Within PBEsol (partly with r2SCAN force constants) + T-matrix and Boltzmann transport, Al-site Ba in AlN (q = -1, defect density 1×10²⁰ cm⁻³, without phonon-carrier scattering, orientational average) (remark: the same calculation in r2SCAN missed its lab check on dopants that give free carriers; the defect's scattering is probably a little low; from a small supercell, whose images affect the defect strongly) is found to have a lattice contribution to the thermal conductivity at 200 K of 113 W/m-K, a lattice contribution to the thermal conductivity at 400 K of 77.6 W/m-K and a lattice contribution to the thermal conductivity at 600 K of 59.3 W/m-K.

Within HSE06 (partly with r2SCAN force constants) + T-matrix and Boltzmann transport, In-site vanadium in InP (defect conc. 1E20/cm³, zero charge, 2 unpaired e⁻) (remark: the same calculation in r2SCAN missed its lab check; leaves out scattering by the defect's spin or reorientation) is found to have a lattice contribution to the thermal conductivity at 200 K of 52.0 W/m-K, a lattice contribution to the thermal conductivity at 400 K of 28.9 W/m-K and a lattice contribution to the thermal conductivity at 600 K of 19.6 W/m-K.

Within HSE06 (partly with r2SCAN force constants) + T-matrix and Boltzmann transport, interstitial F in 4H-SiC [P63mc] (4H polytype, charge -1, no free-carrier scattering, 1e20 defects/cm³, averaged over directions) (remark: the same calculation in r2SCAN missed its lab check on dopants that give free carriers; the defect's scattering is probably a little low; from a small supercell, whose images affect the defect strongly) is found to have a lattice contribution to the thermal conductivity at 200 K of 576 W/m-K, a lattice contribution to the thermal conductivity at 400 K of 221 W/m-K and a lattice contribution to the thermal conductivity at 600 K of 139 W/m-K.

Within HSE06 (partly with r2SCAN force constants) + T-matrix and Boltzmann transport, Al-site K in alpha-Al₂O₃ [#167] (q = -2, K relaxed off-site, no electron–phonon scattering, defect density 1e20 cm⁻³, isotropic average) (remark: the same calculation in r2SCAN missed its lab check on dopants that give free carriers; the defect's scattering is probably a little low) is found to have a lattice contribution to the thermal conductivity at 200 K of 46.9 W/m-K, a lattice contribution to the thermal conductivity at 400 K of 20.9 W/m-K and a lattice contribution to the thermal conductivity at 600 K of 14.3 W/m-K.

Within HSE06 (partly with r2SCAN force constants) + T-matrix and Boltzmann transport, a vacant O lattice site in MgO (q = +2, defect density 1×10²⁰ cm⁻³, without phonon-carrier scattering) (remark: the same calculation in r2SCAN missed its lab check on dopants that give free carriers; the defect's scattering is probably a little low; a lower structure may have been missed; this charge state may not be the stable one) is found to have a lattice contribution to the thermal conductivity at 200 K of 65.2 W/m-K, a lattice contribution to the thermal conductivity at 400 K of 32.9 W/m-K and a lattice contribution to the thermal conductivity at 600 K of 21.6 W/m-K.

Within HSE06 (partly with r2SCAN force constants) + T-matrix and Boltzmann transport, Si-site Nb in zinc blende GeSi [#216] (ordered structure, charge state -1, 2 unpaired electrons, free-carrier scattering neglected, defect concentration 1 × 10²⁰ cm⁻³) (remark: the same calculation in r2SCAN missed its lab check on dopants that give free carriers; leaves out scattering by the defect's spin or reorientation; from a small supercell, whose images affect the defect strongly; the real, disordered material conducts heat much less well) is found to have a lattice contribution to the thermal conductivity at 200 K of 58.8 W/m-K, a lattice contribution to the thermal conductivity at 400 K of 34.6 W/m-K and a lattice contribution to the thermal conductivity at 600 K of 26.2 W/m-K.

Within HSE06 (partly with r2SCAN force constants) + T-matrix and Boltzmann transport, Ga-site B in GaAs (charge q = 0, n_def = 1×10²⁰ cm⁻³) (remark: the same calculation in r2SCAN missed its lab check) is found to have a lattice contribution to the thermal conductivity at 200 K of 47.9 W/m-K, a lattice contribution to the thermal conductivity at 400 K of 25.3 W/m-K and a lattice contribution to the thermal conductivity at 600 K of 17.1 W/m-K.